Simulation summary

CoPt$_{2}$Pd (11$\bar{2}$0) surface (R$\bar{3}$m, No. 166), 4.1 Å thick by DFT (PBEsol) → electronic DOS in a window of about ±0.2 eV centered on the Fermi energy 1.506 states/eV per atom, electron spin polarization in an energy window around E$_{F}$ -61.34 %, largest on-site spin moment 2.160 Bohr magnetons